First-principles data

Q: What does r²SCAN give for Mg-site Sr in rutile magnesium fluoride?
A: The Bader charge of the Sr atom (defect charge 0) is 1.70 e.